(401) TB in β-Ga2O3 by r2SCAN meta-GGA => shortest Ga-Ga distance 2.97 Å, shortest Ga-O distance 1.77 Å, shortest O-O distance 2.56 Å